First-principles data

FeV2P3O12 in P-1 was studied in r²SCAN+U, where its E_form equals -2.43 eV per atom.

C16H20Br4CdN6O8 in P-1 was studied in r²SCAN+rVV10, where its E_form equals -0.38 eV per atom.

Pt3Cu2 in R-3m was studied in DFT (r2SCAN), where its E_form equals -0.15 eV per atom.

PtCs4P2S8 in P-1 was studied in r²SCAN+rVV10, where its E_form equals -1.04 eV per atom.

SnZnP2O7 in P-1 was studied in DFT (r2SCAN), where its E_form equals -2.08 eV per atom.

Sn7Zn2Ba3 in Cmmm was studied in DFT (r2SCAN), where its E_form equals -0.45 eV per atom.

Within DFT (r2SCAN), AgNiCaGe in P4/nmm is found to have an E_form of -0.36 eV per atom.

Within r²SCAN+rVV10, IrLa4AsTe2 in P2/m is found to have an E_form of -1.57 eV per atom.

Zn5Rh6Zr in Cmmm was studied in DFT (r2SCAN), where its E_form equals -0.60 eV per atom.

Within DFT (r2SCAN), In2Pt7Sr3 in R-3m is found to have an E_form of -0.83 eV per atom.

Within r²SCAN+rVV10, C12H20N12Na2NiO18 in P-1 is found to have an E_form of -0.87 eV per atom.

Rh5MgSc6 in Immm was studied in DFT (r2SCAN), where its E_form equals -0.87 eV per atom.

Within DFT (r2SCAN), AmGeP2O8 in C2/m is found to have an E_form of -2.44 eV per atom.

Sc3Co7Ga2 in R-3m was studied in DFT (r2SCAN), where its E_form equals -0.30 eV per atom.

Within DFT (r2SCAN), Ir4Sr3Si4 in Immm is found to have an E_form of -0.80 eV per atom.

Within r²SCAN+rVV10, ReCs2Cl5F in I4mm is found to have an E_form of -1.89 eV per atom.

Within DFT (r2SCAN), OsPb2LiO6 in P2_1/c is found to have an E_form of -1.37 eV per atom.

Within DFT (r2SCAN), TcK2O4 in C2/m is found to have an E_form of -1.85 eV per atom.

Ag5La6 in Immm was studied in DFT (r2SCAN), where its E_form equals -0.18 eV per atom.

Cu4SnP10 in R3m was studied in DFT (r2SCAN), where its E_form equals -0.18 eV per atom.

Within DFT (r2SCAN), IrFe2 in C2/m is found to have an E_form of -0.11 eV per atom.

Within DFT (r2SCAN), CoMgY2 in P4/mmm is found to have an E_form of -0.14 eV per atom.

Sn2Rh2Hf in Pmmn was studied in DFT (r2SCAN), where its E_form equals -0.69 eV per atom.

Within DFT (r2SCAN), Zn3Ag2 in I4/mmm is found to have an E_form of -0.02 eV per atom.